## GaZnInO$_{4}$ (R3m), under 7.5 GPa pressure
mBJ results
conduction-band effective mass: 0.34 m_0
experimental value: GaZnInO4 (amorphous) at ambient pressure: electron mass 0.34 m_e